Simulation summary

Formula; Space group; Functional; Result
Ta2VMo; No. 225; r²SCAN; "bare Drude plasma energy 5.09 eV; lowest-energy plasmon 14.87 eV; solar absorptance at zero transmittance 39 %; visible light transmittance of a 10 nm film 24 %; mean imaginary dielectric constant ε₂ due to interband transitions at wavelengths of 800 to 2500 nm 46"
BaRuRhAs2; No. 119; r²SCAN; "bare Drude plasma energy 3.34 eV; smallest eigenvalue of the unscreened plasma frequency tensor 2.37 eV; lowest-energy plasmon 10.61 eV; solar absorptance at zero transmittance 55 %; visible light transmittance of a 10 nm film 33 %; bandwidth of hyperbolic dispersion 0.00 eV"
HfTiCuAu; P4mm; r²SCAN; "bare Drude plasma energy 4.25 eV; smallest eigenvalue of the unscreened plasma frequency tensor 3.49 eV; lowest-energy plasmon 12.43 eV; solar absorptance at zero transmittance 45 %; visible light transmittance of a 10 nm film 15 %; bandwidth of hyperbolic dispersion 0.00 eV"
CaLa2Mg9; No. 166; r²SCAN; "bare Drude plasma energy 3.11 eV; smallest eigenvalue of the unscreened plasma frequency tensor 3.04 eV; lowest-energy plasmon 10.40 eV; Q_LSP (−ε′/ε″) at 633 nm 0.94; solar absorptance at zero transmittance 29 %; visible light transmittance of a 10 nm film 30 %"
MgRh6As4; No. 187; r²SCAN; "bare Drude plasma energy 2.84 eV; solar absorptance at zero transmittance 48 %; visible light transmittance of a 10 nm film 25 %; mean imaginary dielectric constant ε₂ due to interband transitions at wavelengths of 800 to 2500 nm 30"
TiCoAl2; No. 63; r²SCAN; "bare Drude plasma energy 3.73 eV; smallest eigenvalue of the unscreened plasma frequency tensor 2.96 eV; lowest-energy plasmon 17.03 eV; solar absorptance at zero transmittance 46 %; visible light transmittance of a 10 nm film 27 %; bandwidth of hyperbolic dispersion 0.00 eV"
YSc3; P63/mmc; r²SCAN; "bare Drude plasma energy 2.63 eV; smallest eigenvalue of the unscreened plasma frequency tensor 2.14 eV; lowest-energy plasmon 7.52 eV; solar absorptance at zero transmittance 45 %; visible light transmittance of a 10 nm film 25 %; bandwidth of hyperbolic dispersion 0.00 eV"
VFeCo; I4mm; r²SCAN; "bare Drude plasma energy 4.73 eV; smallest eigenvalue of the unscreened plasma frequency tensor 3.90 eV; lowest-energy plasmon 15.56 eV; solar absorptance at zero transmittance 43 %; visible light transmittance of a 10 nm film 19 %; bandwidth of hyperbolic dispersion 0.00 eV"